Co2RhIr in Pmm2 / RPBE / average DOS within approximately ±0.4 eV of the Fermi level 1.370 states/eV per atom / DOS spin polarization near EF 2.98 % / highest spin magnetic moment among all atomic sites 1.595 Bohr magnetons
KBi2 in Fd-3m, silver replacing bismuth, 1 in every 16 substituted / PBE (remark: doubtful: the k-mesh, or the interpolation on it, may be too coarse) / average DOS within approximately ±0.4 eV of the Fermi level 0.307 states/eV per atom
famatinite-type Cu3SbSe4 / PBEsol / average DOS within approximately ±0.4 eV of the Fermi level 0.385 states/eV per atom
PdCuGe4 in R-3m / r²SCAN+rVV10 / average DOS within approximately ±0.4 eV of the Fermi level 0.342 states/eV per atom